Computed values

C3 Si2 (R3m) by revPBE => electron effective mass 0.41 mₑ